With RPBE, we obtain for the Si3GeSn2 (100) surface (space group Imm2, no. 44) (8.3-Å-thick slab passivated with hydrogen) an IP of 4.43 eV.

With DFT-PBE, we obtain for a neutral Sn_i center in Ag-Sn compound AgSn2 (space group Fm-3m, no. 225) (silver-rich, 24 atoms/cell) an energy of formation of 0.89 eV.

Calculations on the (010) surface of FeB-type TiSi (space group Pnma) (3.6 Å film) with DFT-r2SCAN yield an electron work function of 4.33 eV.

With LAK, we obtain for a neutral V_N center (next to 3 Al and 1 In) in indium aluminum nitride In2AlN3 (space group P3m1, no. 156) (calculated in a cell of 24 atoms) (remark: doubtful: the moment doesn't fit the electron count, so bands are partly filled on this k-mesh) a calculated widest gap in the density of states around E_F of 1.360 eV and a calculated energy gap between occupied and unoccupied states of 0.000 eV.

Calculations on a neutral Mo-on-S antisite (site 1 of 3) in TaMoS3Se (space group P3m1) (24-atom cell, from the pure elements) with rev-vdW-DF2 yield an energy of formation of 4.35 eV.

Calculations on the (001) surface of AuAl (space group Pnma) (6.3 Å film) with DFT-PBEsol yield a nearest-neighbor distance averaged over all atoms of 2.557 Å, a slab thickness d between the centres of the outermost atoms of 4.700 Å and a smallest interatomic separation of 2.549 Å.

Calculations on a neutral V_Te center (6-fold site) in a sheet of bismuth telluride Bi2Te3 (bismuth-rich, 35 atoms/cell) with DFT-PBEsol yield an energy of formation of 1.54 eV.

With DFT (LDA), we obtain for the BiInAsSb (11-20) surface (space group R3m, no. 160) (6.2 Å thin film) (remark: doubtful) a N(E) within ~0.2 eV of E_F of 0.517 states/eV per atom.

With DFT-PBEsol, we obtain for the cobalt ruthenium silicide Co3RuSi8 (space group Pm-3m, no. 221) an average volume per atom of 13.2 Å³/atom.

Calculations on a neutral V_Hf center (next to 4 C and 2 N) in Hf4C3N (space group Pm-3m, no. 221) (supercell size: 32 atoms, reference: pure elements) with MACE-MPA-0 (machine-learned potential) yield an energy of formation of 6.42 eV.

Calculations on a (100) slab of Cu-Ni-Sn compound Cu2NiSn (space group Pmmn, no. 59) (6.4 Å thin film) with PW91 yield an electron work function of 4.45 eV.

Calculations on the rock salt ZrN (001) surface (space group Fm-3m, no. 225) (4.6 Å thin film) with DFT-PBEsol (remark: doubtful: it includes the strain energy of another functional's geometry) yield a γ_surf of 1.69 J/m2.

With PET-OMat-S (machine-learned potential), we obtain for a neutral V_Rb center in Cs-Rb compound CsRb (space group P4/mmm, no. 123) (cesium-rich, 32 atoms/cell) (remark: doubtful: it relaxed to a cell whose proportions differ from the given one's by over 8%) an energy of formation of 0.11 eV.

Calculations on the (001) surface of HfWO4 (space group P21/c) (5.1 Å film) with DFT-PBE (remark: doubtful: it includes the strain energy of another functional's geometry) yield a γ_surf of 0.86 J/m2.

With SevenNet-0 (machine-learned potential), we obtain for the aluminum gallium oxide AlGaO3 (space group R-3, no. 148) an average volume per atom of 9.4 Å³/atom.

With DFT-PBEsol, we obtain for the (100) surface of BaLa2Cl8 (space group C2/m) (8.4 Å film) a nearest-neighbor distance averaged over all atoms of 2.837 Å, a slab thickness d between the centres of the outermost atoms of 7.615 Å and a smallest interatomic separation of 2.767 Å.